First-principles data

According to r2SCAN+rVV10, a surface Co atom (bonded to 9 Co, and to Ta of the adsorbate; 0.2 Å below the adsorbate-free surface's top heavy atom) beside the adsorbed product of the step TaCl5 → TaCl4* + Cl* on pristine cobalt (0001) substrate (adsorbed at an areal density of 1.19/nm²) (remark: the product may have lower forms) has a min. Co-Co bond distance of 2.28 angstrom, a maximum bond distance r_max(Co–Co) of 2.50 angstrom and a Co–Ta bond length to the adsorbate of 2.21 angstrom.